First-principles data

Task: estimate the r2SCAN meta-GGA result for Ni at the Σ7 (321)[-111] symmetric tilt grain boundary in bcc Mo (most compressed Mo substitutional site, solute coverage 1/0.93 nm⁻²) (remark: this method missed its lab check).
Answer: segregation energy from a substitutional site in bulk Mo (negative if bound) -1.35 eV